First-principles data

ClCsHK in P4mm, -1.2% uniaxial strain along [001] / HSE06@PBE / calculated band gap 3.94 eV
CdCu2O4Sn in C2/m, -1.5% biaxial strain in the (001) plane / DFT-PBE / calculated band gap 0.16 eV